Calculated properties

r²SCAN gives orthorhombic Ca5Al2Si2N8 [Pbcn] a root-mean-square displacement of calcium atoms along a at 298 K of 0.082 Å, an rms displacement of Ca along the b axis at 298 K of 0.078 Å, a r.m.s. amplitude of thermal vibration of Ca along the c-axis at T = 298 K of 0.080 Å, a root-mean-square displacement of aluminum atoms along a at 298 K of 0.061 Å, an rms displacement of Al along the b axis at 298 K of 0.057 Å and a r.m.s. amplitude of thermal vibration of Al along the c-axis at T = 298 K of 0.062 Å.
r²SCAN predicts that monoclinic Nb6C5 [C2/m] has a root-mean-square displacement of niobium atoms along a at 298 K of 0.050 Å, an rms displacement of Nb along the b axis at 298 K of 0.050 Å, a r.m.s. amplitude of thermal vibration of Nb along the c-axis at T = 298 K of 0.049 Å, a root-mean-square displacement of carbon atoms along a at 298 K of 0.059 Å, an rms displacement of C along the b axis at 298 K of 0.059 Å and a r.m.s. amplitude of thermal vibration of C along the c-axis at T = 298 K of 0.059 Å.
r2SCAN+rVV10 predicts that AgInSiSe4 [I-4] has a r.m.s. amplitude of thermal vibration of Ag along the c-axis at T = 298 K of 0.163 Å, an rms displacement of Ag perpendicular to c at 298 K of 0.153 Å, a r.m.s. amplitude of thermal vibration of In along the c-axis at T = 298 K of 0.114 Å, an rms displacement of In perpendicular to c at 298 K of 0.120 Å, a r.m.s. amplitude of thermal vibration of Si along the c-axis at T = 298 K of 0.101 Å and an rms displacement of Si perpendicular to c at 298 K of 0.100 Å.
r2SCAN+rVV10 gives tetragonal Cu2ZnMnTe4 [I-42m] a r.m.s. amplitude of thermal vibration of Te along the c-axis at T = 298 K of 0.138 Å and an rms displacement of Te perpendicular to c at 298 K of 0.137 Å.
r²SCAN gives tetragonal NdCoSi3 [I4mm] a r.m.s. amplitude of thermal vibration of Nd along the c-axis at T = 298 K of 0.071 Å, an rms displacement of Nd perpendicular to c at 298 K of 0.069 Å, a r.m.s. amplitude of thermal vibration of Co along the c-axis at T = 298 K of 0.061 Å, an rms displacement of Co perpendicular to c at 298 K of 0.064 Å, a r.m.s. amplitude of thermal vibration of Si along the c-axis at T = 298 K of 0.071 Å and an rms displacement of Si perpendicular to c at 298 K of 0.084 Å.
r²SCAN predicts that Ca5Ge3O11 [P-1] has a root-mean-square displacement of oxygen atoms along a at 298 K of 0.100 Å, an rms displacement of O along the b axis at 298 K of 0.098 Å and a r.m.s. amplitude of thermal vibration of O along the c-axis at T = 298 K of 0.096 Å.
r2SCAN+rVV10 predicts that rhombohedral YInSe2 [R-3m] has a r.m.s. amplitude of thermal vibration of Y along the c-axis at T = 298 K of 0.108 Å, an rms displacement of Y perpendicular to c at 298 K of 0.089 Å, a r.m.s. amplitude of thermal vibration of In along the c-axis at T = 298 K of 0.209 Å, an rms displacement of In perpendicular to c at 298 K of 0.161 Å, a r.m.s. amplitude of thermal vibration of Se along the c-axis at T = 298 K of 0.105 Å and an rms displacement of Se perpendicular to c at 298 K of 0.100 Å.
r2SCAN+rVV10 predicts that rhombohedral VBSe3 [R-3] has a r.m.s. amplitude of thermal vibration of V along the c-axis at T = 298 K of 0.108 Å, an rms displacement of V perpendicular to c at 298 K of 0.085 Å, a r.m.s. amplitude of thermal vibration of B along the c-axis at T = 298 K of 0.101 Å, an rms displacement of B perpendicular to c at 298 K of 0.090 Å, a r.m.s. amplitude of thermal vibration of Se along the c-axis at T = 298 K of 0.100 Å and an rms displacement of Se perpendicular to c at 298 K of 0.084 Å.